A neutral Mn vacancy in MnRuIrGa (space group R3m) (32-atom cell, from the pure elements) was studied in SevenNet-0 (machine-learned potential), where its formation energy equals 2.1 eV.
A neutral Zr vacancy in Hf6Zr2N (space group Fm-3m) (36-atom cell, from the pure elements) was studied in rev-vdW-DF2 (remark: doubtful: it includes the strain energy of another functional's geometry), where its formation energy equals 2.8 eV.
A neutral Bi interstitial in CuBiMo2O8 (space group P1) (36-atom cell, from the pure elements) was studied in optPBE-vdW (remark: doubtful: it includes the strain energy of another functional's geometry), where its formation energy equals 2.7 eV.
Within r2SCAN+D3(BJ), a neutral Ga interstitial in ZnGa6SnN8 (space group Pm) (32-atom cell, from the pure elements) is found to have a formation energy of 6.4 eV.
Within r2SCAN, a neutral O interstitial in InSeS (space group P21/c) (24-atom cell, from the pure elements) is found to have a formation energy of -0.7 eV.
The Hᵢ (q = 0) defect in CsK₂ScP₂O₈ (space group P3̄m1) (28 atoms per supercell, pure elements as reference) was studied in r2SCAN, where its formation energy equals 3.0 eV.
Within PBEsol, the In_Rh (q = 0) defect in Y₃Rh₂AuIn₃ (space group P31m) (27 atoms per supercell, pure elements as reference) is found to have a formation energy of 0.5 eV.
Within vdW-DF-C09, the v_W (q = 0) defect (next to 6 Mo and 2 W) in ordered NbW₂.₅Mo₂.₅ (space group C2/m) (36 atoms per supercell, pure elements as reference) (remark: doubtful: it includes the strain energy of another functional's geometry) is found to have a formation energy of 4.4 eV.
Within PBEsol, the v_Co (q = 0) defect in BaMg₂LaCo (space group P4/mmm) (30 atoms per supercell, pure elements as reference) is found to have a formation energy of 0.0 eV.
Within r2SCAN, the Al_Mn (q = 0) defect in LaMn₄Al₈ (space group I4/mmm) (26 atoms per supercell, pure elements as reference) (remark: not the ground state; doubtful) is found to have a formation energy of 0.2 eV.
Within PBEsol, the v_In (q = 0) defect (site 4 of 4) in In₆NP₄As (space group R3) (24 atoms per supercell, pure elements as reference) is found to have a formation energy of 4.0 eV.
The v_La (q = 0) defect (site 2 of 2) in La₆CuSe₅ (space group C2/m) (36 atoms per supercell, pure elements as reference) was studied in r2SCAN+SOC (remark: doubtful: it includes the strain energy of another functional's geometry), where its formation energy equals 2.7 eV.